Calculated properties

Within PBEsol, the point defect Mn_Li in LiCu3TiTe4 (space group P-43m) (1-in-4 replacement) is found to have a net spin magnetisation per cell of 4 μB and a maximum atom-resolved spin moment of 3.577 μB. As substituting for S in Ga2S2Te (space group I41md) (1 in 12) was studied in PBEsol (remark: doubtful), where its net spin magnetisation per cell equals 0.317 μB and its maximum atom-resolved spin moment equals 0.053 μB. Within r²SCAN, Mn substituting for Hf in HfTiRh6 (space group P4/mmm) (1 in 4) (remark: doubtful) is found to have a net spin magnetisation per cell of 2.491 μB and a maximum atom-resolved spin moment of 3.864 μB. Within r²SCAN, the point defect Au_Ni (next to 3 Fe and 9 Ni) in FeCo3Ni8 (space group P-31m) (1-in-24 replacement) (remark: doubtful) is found to have a net spin magnetisation per cell of 41.67 μB. Within r2SCAN+D3(BJ)-ATM, the point defect Sb_Cu in CuMoO4-III (space group P-1) (1-in-4 replacement) (remark: not the ground state) is found to have a net spin magnetisation per cell of 0.000 μB and a maximum atom-resolved spin moment of 0.000 μB. The point defect Ni_Pb in rock-salt PbTe (1-in-16 replacement) was studied in r²SCAN, where its net spin magnetisation per cell equals 2 μB and its maximum atom-resolved spin moment equals 1.336 μB. The point defect Cu_Zn (site 1 of 2) in CaZn2TeO6 (space group R3) (1-in-8 replacement) was studied in PBEsol, where its net spin magnetisation per cell equals 1 μB and its maximum atom-resolved spin moment equals 0.601 μB. Within PBEsol, the point defect In_Ti in baddeleyite-type TiO2 (1-in-8 replacement) (remark: doubtful) is found to have a net spin magnetisation per cell of 0.468 μB and a maximum atom-resolved spin moment of 0.066 μB. Within revTPSS, the point defect V_In^{0} in InAlSb2 (space group P-4m2) (supercell of 32 atoms) (remark: doubtful: the moment doesn't fit the electron count, so bands are partly filled on this k-mesh) is found to have a net spin magnetisation per cell of 0.742 μB and a maximum atom-resolved spin moment of 0.024 μB. The point defect Se_Cl in Rb2LiLuCl6 (space group Fm-3m) (dopant: Se, 16.7%) was studied in LDA, where its net spin magnetisation per cell equals 1 μB and its maximum atom-resolved spin moment equals 0.341 μB. The point defect Au_Si in akimotoite (MgSiO3) (space group R-3) (1-in-8 replacement) was studied in r²SCAN, where its net spin magnetisation per cell equals 1 μB and its maximum atom-resolved spin moment equals 0.377 μB. The point defect V_Mg^{0} in MgZnAl4O8 (space group R3m) (supercell of 56 atoms) was studied in PBEsol+SOC, where its net spin magnetisation per cell equals 2 μB, its maximum atom-resolved spin moment equals 0.291 μB and its maximum on-site orbital magnetic moment (absolute value) equals 0.005 μB. Within LDA, the point defect V_P^{0} (site 4 of 6) in InGa4BP6 (space group P1) (supercell of 24 atoms) (remark: doubtful) is found to have a net spin magnetisation per cell of 0.000 μB and a maximum atom-resolved spin moment of 0.000 μB. Within r²SCAN, the point defect Pd_Bi (6-fold site) in BiO2 (space group P-1) (1-in-12 replacement) is found to have a net spin magnetisation per cell of 1 μB and a maximum atom-resolved spin moment of 0.204 μB. Within PBEsol, the point defect N_O (site 3 of 4) in SnGe3O8 (space group P2/m) (1-in-32 replacement) is found to have a net spin magnetisation per cell of 1 μB and a maximum atom-resolved spin moment of 0.660 μB. The point defect V_Ni^{0} (site 2 of 2) in CsNiF3 (space group R3m) (supercell of 30 atoms) was studied in PBEsol (remark: doubtful: the moment doesn't fit the electron count, so bands are partly filled on this k-mesh), where its net spin magnetisation per cell equals 3.723 μB and its maximum atom-resolved spin moment equals 1.895 μB.